Simulation summary

Q: What does SOGGA give for Ni$_{3}$Fe$_{2}$Mn (C2/m, No. 12)?
A: The magnetic moment per atom is 1.74 μB per atom.

Task: estimate the r²SCAN+rVV10 result for cobalt(II) fluorosulfate (CoS$_{2}$O$_{6}$F$_{2}$) (P-3, No. 147).
Answer: magnetic moment per atom 0.27 μB per atom

Task: estimate the HSE12 result for a film with its surfaces parallel to the (110) planes of Al$_{5}$IrFe$_{4}$ (around 8 Å in thickness).
Answer: magnetic moment per atom 1.06 μB per atom

Task: estimate the DFT-PBEsol result for the (001) surface plane of VIn$_{2}$O$_{5}$ (Cmcm, No. 63) (thickness t = 15.4 Å).
Answer: magnetic moment per atom 0.12 μB per atom

Q: What does DFT-PBEsol give for VSiO3 (C2/c) (remark: not the ground state)?
A: The magnetic moment per atom is 0.60 μB per atom.

Task: estimate the DFT-PBEsol result for NdP (Fm-3m).
Answer: magnetic moment per atom 1.49 μB per atom

Task: estimate the DFT (LDA) result for a film with its surfaces parallel to the (11-20) planes of Cu$_{2}$AgRu (around 8 angstroms thick, outermost silver swapped out for magnesium).
Answer: magnetic moment per atom 0.02 μB per atom

Q: What does BEEF-vdW give for the (001) surface plane of TiCsTe$_{2}$ (C2/c, No. 15) (thickness t = 11.8 Å)?
A: The magnetic moment per atom is 0.25 μB per atom.

Q: What does r²SCAN+rVV10 give for the (110) surface of NaNiO2 (P21/c) (11.7 Å film)?
A: The magnetic moment per atom is 0.25 μB per atom.

Task: estimate the DFT-HSE06 result for the (11-20) surface plane of NiCo$_{2}$Rh (P3m1, No. 156) (thickness t = 3.8 Å).
Answer: magnetic moment per atom 1.54 μB per atom

Task: estimate the DFT-r2SCAN result for Mg4NiO5 (C2/m).
Answer: magnetic moment per atom 0.20 μB per atom

Task: estimate the DFT-PBEsol result for a film with its surfaces parallel to the (100) planes of CuAuZr (around 8 angstroms thick, outermost gold swapped out for platinum) (remark: doubtful).
Answer: magnetic moment per atom 0.10 μB per atom

Q: What does vdW-DF-C09 give for the (001) surface of Fe (Fm-3m) (6.8 Å film) (remark: doubtful)?
A: The magnetic moment per atom is 2.50 μB per atom.

Task: estimate the DFT-HSE06 result for the (100) surface plane of RuMnScSi$_{2}$ (I-4m2, No. 119) (thickness t = 3.9 Å).
Answer: magnetic moment per atom 0.81 μB per atom

Task: estimate the DFT-PBEsol result for the (11-20) surface plane of CoRu$_{4}$Mo (P-6m2, No. 187) (thickness t = 8.1 Å).
Answer: magnetic moment per atom 0.30 μB per atom

Task: estimate the DFT-r2SCAN result for the (10-10) surface plane of cobalt(II) oxide (CoO) (P6$_{3}$mc, No. 186) (thickness t = 7.0 Å) (remark: not the ground state).
Answer: magnetic moment per atom 1.40 μB per atom

Task: estimate the DFT-r2SCAN result for CoCu3 (C2/m).
Answer: magnetic moment per atom 0.47 μB per atom

Q: What does DFT-PBEsol give for Pt$_{12}$CrV$_{3}$ (Im-3m, No. 229)?
A: The magnetic moment per atom is 0.40 μB per atom.

Q: What does DFT-r2SCAN give for the (100) surface plane of NiBa$_{2}$B$_{2}$O$_{6}$ (C2/m, No. 12) (thickness t = 12.3 Å)?
A: The magnetic moment per atom is 0.18 μB per atom.

Task: estimate the DFT-HSE06 result for a film with its surfaces parallel to the (100) planes of MnGe$_{4}$Se$_{5}$ (around 9 angstroms thick, outermost germanium swapped out for lead).
Answer: magnetic moment per atom 0.50 μB per atom

Task: estimate the DFT-HSE06 result for a (100) film of Pd5Ni7 (about 12 Å thick ({10-12} on the underlying hexagonal axes), with Pt for the outermost Pd).
Answer: magnetic moment per atom 0.73 μB per atom

Task: estimate the DFT-PBEsol result for D019 GaFe$_{3}$.
Answer: magnetic moment per atom 1.58 μB per atom

Task: estimate the r²SCAN+rVV10 result for TiMn$_{2}$Li$_{2}$Se$_{6}$ (P-31m, No. 162).
Answer: magnetic moment per atom 0.73 μB per atom

Task: estimate the HSE12s result for Heusler AlCo$_{2}$Nb (Fm-3m, No. 225).
Answer: magnetic moment per atom 0.60 μB per atom
When it is measured, the saturation moment per atom is 0.338 μB (at 4.2 or 5 K).